Calculated properties

monoclinic Bi4Te4I3Cl [Cm]; LDA; CBM effective mass 0.25 m_0
austenitic MnNi2Ga; HSE12s (remark: doubtful; without LO-TO splitting); highest phonon wavenumber at q = 0 (without LO–TO splitting) 248 cm⁻¹
Si4CGe3 [Amm2], at 3 GPa; GFN1-xTB (tight binding); mean density of states in a window of roughly ±0.2 eV centred on EF 0.177 states/eV per atom
rhombohedral Rb3WO3F3 [R3]; GGA-PBEsol; lowest zone-center optical phonon frequency (negative if imaginary) 57.85 cm⁻¹
Rb2CaCl2I2 [I4/mmm]; HSE; formation energy per atom -2.09 eV/atom
hexagonal Hf2TiMnAl3 [P6mm]; LDA (remark: doubtful); mean atomic volume 15.8 A^3/atom
rhombohedral In3Al2Sb2As3 [R3m]; r²SCAN; formation energy per atom -0.34 eV/atom
tetragonal Hf3NbRu2 [I-4m2]; GGA-PBEsol; bulk modulus B0 176 GPa
rhombohedral VTiCN [R3m]; r2SCAN+rVV10; mean atomic volume 9.2 A^3/atom
tetragonal ordered Ge0.25Si0.75 [P-4m2], +1.6% axial strain in the [100] direction; r2SCANh; calculated band gap Eg 0.98 eV
cubic ordered Zn0.75Hg0.25S [P-43m]; GGA-PBEsol; directionally averaged lattice thermal conductivity κL at 300 K 5.561 W/mK; orientation-averaged phonon thermal conductivity at 300 K for isotopically pure material 5.850 W/mK
Pt4SiGe3 [Cm]; GGA-PBEsol; Debye temperature from elastic constants 226.5 K